Within HSE06, Sc₂SbS (R3̄m) (lattice fixed to that of Sc₂BiS) is found to have a Debye temperature (elastic) of 389.8 K.

PuBr₃ (P6₃/m) was studied in HSE06, where its largest on-site spin moment equals 4.997 μ_B.

Within PBEsol, CdMnOS (P4/nmm) (remark: not the ground state) is found to have an optical reflectance for 589 nm light of 19.20 %, a refractive index at 589 nm of 1.923, an extinction coefficient κ (λ = 589 nm) of 0.988, a refractive index at 193 nm of 1.722 and an extinction coefficient κ (λ = 193 nm) of 1.320.

Bi₄P₃Se (Pm) was studied in r²SCAN, where its ΔEf equals 0.04 eV per atom.

TaNb₁₀ (C2/m) (biaxially strained by +0.5% in the (001) plane) was studied in r²SCAN, where its density of states within about 0.4 eV of the Fermi energy equals 1.366 states/eV per atom, its elastic strain energy equals 0.413 meV per atom and its average in-plane stress (σxx + σyy)/2 (tensile > 0) equals 0.654 GPa.

TaMoCo₄Al₂ (P4/mmm) was studied in PBEsol, where its density of states within about 0.2 eV of the Fermi energy equals 0.772 states/eV per atom, its spin polarisation in the vicinity of the Fermi level equals -20.08 %, its largest on-site spin moment equals 1.005 μ_B and its orbital moment m_orb of the most strongly magnetic element equals 0.045 μ_B.

Within r²SCAN, TiTaNiGe₅ (P4/mmm) is found to have a computed band gap of 0.00 eV.

Within r²SCAN, TiSn₃S₄Te₄ (C2) ((100)-plane biaxial strain: +1.5%, cell clamped out of plane) is found to have a density of states within about 0.4 eV of the Fermi energy of 0.356 states/eV per atom, an elastic strain energy of 2.514 meV per atom and an average in-plane stress (σxx + σyy)/2 (tensile > 0) of 0.992 GPa.